Computed values

[ωB97M-V//ωB97X-D3(BJ)] abstraction reaction SiF4 + GeH3 → SiF3 + GeH3F in the gas phase (remark: this method missed its lab check on activation energies): ΔH‡(298 K) relative to separated reactants on the doublet surface = 164.2 kJ mol⁻¹